First-principles data

rev-vdW-DF2 predicts that Ti(CH₃NCH₂)(N(CH₃)₂) surface species on N/Ti-terminated TiN(100) has a nearest surface N distance from adsorbate Ti of 1.94 angstrom, a nearest-neighbor distance from adsorbate Ti to surface Ti of 2.88 angstrom, a nearest surface Ti distance from adsorbate N of 2.18 angstrom, a longest Ti-C bond length in the adsorbate of 2.56 angstrom, an intra-adsorbate Ti–N bond length of 2.04 angstrom and a longest C-N bond length in the adsorbate of 1.46 angstrom.